cubic Cu3 Mg1 O4 [P-43m], at 8 GPa by MS2 → density of electronic states g(E) within roughly 0.2 eV on either side of the Fermi level 0.520 states/eV per atom, spin polarization ratio near the Fermi energy -87.07 %, maximum site-projected spin moment 0.645 μ_B
Fe1 Nb1 Se4, atomically thin sheet by vdW-DF → density of electronic states g(E) within roughly 0.2 eV on either side of the Fermi level 0.277 states/eV per atom
RbKRhF6 [F-43m], -0.75% uniaxial strain along [001] by GGA-PBE → density of electronic states g(E) within roughly 0.2 eV on either side of the Fermi level 0.801 states/eV per atom, spin polarization ratio near the Fermi energy -99.59 %, maximum site-projected spin moment 0.678 μ_B
awaruite (Ni3Fe) by GGA-PBEsol → density of electronic states g(E) within roughly 0.2 eV on either side of the Fermi level 0.746 states/eV per atom, spin polarization ratio near the Fermi energy -59.04 %, maximum site-projected spin moment 2.862 μ_B; vs expt.: ordered moment 3.1 μB (single crystal, for Fe, 300 K, atomically ordered, neutron scattering)